Calculated properties

With MS1, we obtain for BeHg4Te5 (space group I-4, #82) (remark: doubtful: the gap is so narrow that the bands may be crossed or inverted) a calculated minimum direct energy gap of 0.023 eV.
With LDA, we obtain for AlGaP2 (space group Pmn2_1, #31) a volume of 20.9 Å³ per atom.
With LDA, we obtain for Ge2S3 (space group R-3, #148) a calculated minimum direct energy gap of 0.412 eV.
With r²SCAN, we obtain for ScZr3O (space group Pm-3m, #221) a volumetric mass density of 5.881 g cm⁻³, an avg. NN distance rNN of 2.466 angstrom, a cell parameter a of 4.555 angstrom and an avg. NN distance at the O site (6 neighbors) of 2.277 angstrom.
With vdW-DF2, we obtain for Ru3Al5 (space group P2/m, #10) a volume of 17.1 Å³ per atom.
With PET-MAD-S 1.6 (machine-learned potential), we obtain for Mg2Cd3SeTe4 (space group R3m, #160) (+2.4% (10-10) biaxial strain) a lowest optical phonon frequency at Γ (imaginary shown as negative) of 22.74 cm-1.
Calculations on BiSeCl (space group R3m) with r2SCAN+D3(BJ) (remark: without LO-TO splitting) yield a top zone-centre optical mode of 194 cm-1.
Calculations on HfSi5C6 (space group R3, #146) (+1.5% (0001) biaxial strain) with r²SCAN yield a cell parameter a of 5.613 angstrom, a lattice parameter c of 15.02 angstrom, a volumetric mass density of 4.754 g cm⁻³, an avg. NN distance rNN of 1.911 angstrom, a minimum first-shell distance around Si of 1.862 angstrom and a distance from Si to its farthest first-shell neighbor of 2.025 angstrom.
Calculations on Na2BaSrAs2 (space group P-4m2, #115) with N12 yield a calculated minimum direct energy gap of 0.917 eV.
With PBEsol, we obtain for Lu4SnC2Bi (space group P-6m2, #187) (at the lattice parameters of Lu4SnC2Sb) a lowest optical phonon frequency at Γ (imaginary shown as negative) of 40.57 cm-1.
With LDA, we obtain for ZrCoNiSi2 (space group I-4m2, #119) (-2% [001] uniaxial strain) an average DOS within approximately ±0.2 eV of the Fermi level of 0.674 states/eV per atom, a spin polarisation near the Fermi level of -7.62 % and a maximum local spin moment of 0.497 μ_B.
With r²SCAN, we obtain for BaBS3 (space group P1, #1) a volume of 25.8 Å³ per atom.
Calculations on Bi5SbWO12 (space group P1) (+4.5% biaxial strain in the (010) plane) with r²SCAN (remark: doubtful: two programs disagree under PBEsol) yield a distance from Bi to its farthest first-shell neighbor of 3.156 angstrom.
Calculations on Hf2GeS4Se2 (space group Cm) (-1.5% uniaxial strain along [010]) with HSE06+D3(BJ) yield a calculated E_gap of 0.79 eV.
Calculations on ScLiSSe (space group R3m, #160) with r2SCAN-L yield a volume of 20.9 Å³ per atom.
Calculations on SnI2 (space group P3m1, #156) (under +3.38% shear between [0001] and [1-100]) with LDA yield a lowest optical phonon frequency at Γ (imaginary shown as negative) of 14.86 cm-1.